First-principles data

Crystal  Space group  System  Functional  n-type Schottky barrier height with Si(111) (r2SCAN with HSE06 band edges) [eV]  Schottky barrier height for holes φBp against silicon (111), calculated with r2SCAN and HSE06 band-edge positions [eV]
Co₈Si  I4/mmm, no. 139  partner: Si(111), face: (3 0 1)  r2SCAN with HSE06's edges  0.55  0.59